{"formula": "double perovskite Sr₂NiReO₆", "case": "(101) surface, terminated by a half-occupied layer of Ni over O", "xc": "r²SCAN", "vacuum work function [eV]": 3.06}
{"formula": "δ-TaN", "sg": "Fm-3m", "case": "(331) surface, ending in N over Ta and, on the other side, ending in Ta over N", "xc": "r²SCAN", "γ_avg [J/m2]": 1.79, "mean direction-averaged surface stress (tensile positive) [N/m]": 1.4}
{"formula": "ZrSnF₆ (zirconium tin fluoride)", "sg": "No. 13", "case": "(011) surface, terminated by F (out of ZrF) over F, F, Zr (out of ZrF) and SnF, from the bulk band edges", "xc": "HSE06", "E_vac − E_CBM [eV]": 3.40}
{"formula": "cubic diamond (carbon)", "case": "(Mg_C + V_C) complex", "xc": "r²SCAN", "remark": "Mg_C–v_C(-4) may not be converged", "pair binding energy (Mg_C[2-] + V_C[2-] → (Mg_C–V_C)[4-], energy released on pairing) [eV]": 6.06}